Calculated properties

| Crystal | Functional | Remark | Energy of the substitutional B above the most stable state of B there [eV] | Energy of the interstitial B above the most stable state of B there [eV] |
|---|---|---|---|---|
| B diffusion along the Σ5 (310)[001] symmetric tilt grain boundary in fcc Cu | RPBE | the same calculation in r2SCAN missed its lab check | 0.79 | 0.00 |
| B diffusion along the Σ7 (321)[-111] symmetric tilt grain boundary in fcc Ir | DFT (PBEsol) | the same calculation in r2SCAN missed its lab check | 1.08 | 0.00 |
| diffusion of B along the (11-22)[1-100] symmetric tilt GB in hcp Ru | DFT (PBEsol) | the same calculation in r2SCAN missed its lab check | 1.98 | 0.00 |
| diffusion of B along a Σ9 (221)[1-10] symmetrical tilt grain boundary in body-centred cubic Mo | RPBE | the same calculation in r2SCAN missed its lab check | 0.29 | 0.00 |